Calculated properties

compound  system  method  remark  VBM depth below vacuum [eV]
SnGeO2  sheet, +1.2% uniaxial strain along a shortest lattice vector  DFT (PBE)  -  5.42
gallium(II) telluride  freestanding sheet, biaxially strained in plane by +1%  HSE06@PBE  -  5.62
Sn4S2SeTe  freestanding sheet, at the lattice parameters of Ge4S2SeTe  SCAN  doubtful: it relaxed to a cell whose proportions differ from the given one's by over 8%  4.15
Mo2SSe3  sheet  DFT (PBEsol)  doubtful  5.33
Hf3S5Se  freestanding sheet, biaxially strained in plane by -0.75%  hybrid DFT (HSE06)  -  6.62
BiTeCl  sheet, +1.6% uniaxial strain along a shortest lattice vector  DFT (PBE)  doubtful  5.83
WSSe  freestanding sheet  DFT (r2SCAN)  doubtful  6.01
Bi3SbSe6  freestanding sheet  DFT (LDA)  -  5.90
InSe  sheet  DFT (LDA)  -  6.20
WMoSe3Te  freestanding sheet  DFT (PBE)  doubtful  5.29
lead(II) selenide  freestanding sheet, uniaxial strain of +0.5% in the sheet plane, transverse to the shortest primitive vector  rVV10  -  4.63
InGaSeTe  sheet, -1.2% biaxial strain in its plane  PBE0@PBE  doubtful  5.43
WMo3O12  freestanding sheet, uniaxial strain of +0.5% in the sheet plane, transverse to the shortest primitive vector  HSEsol  doubtful  9.09
MoTe2  sheet, +2.4% biaxial strain in its plane  DFT (LDA)  -  5.25
tungsten diselenide  freestanding sheet  DFT (PBE)  -  5.12
Al4TeSe2S  freestanding sheet, biaxially strained in plane by +1.5%  DFT (LDA)  doubtful  5.91
Bi2SSeTe  sheet, -0.75% biaxial strain in its plane  DFT (r2SCAN)  doubtful  6.13
InScTe3  sheet  DFT (LDA)  doubtful  5.06
MnNiCl4  sheet  DFT (PBEsol)  -  5.95
BiSb5Te9  freestanding sheet  revPBE  -  4.98
Zr4N4Cl3Br  freestanding sheet  DFT (PBE)  doubtful  6.49
InTeI  freestanding sheet  RPBE  -  6.01
GaS  sheet, +1.5% uniaxial strain in its plane, at right angles to a shortest lattice vector, other dimensions held  DFT (PBEsol)  -  6.21
In2SeS  sheet, +1.5% biaxial strain in its plane  DFT (PBE)  doubtful  5.96